Calculated properties

formula & symmetry & system & functional & remark & number of unpaired electrons (q = +1) & number of unpaired electrons (q = 0) \\
\hline
MoO3-II & P21/m & F on O's site, site 2e at 0.6 0.25 0.18 & r2SCAN+rVV10 with HSE06 band edges & further charges may be stable & 0.00 & 1 \\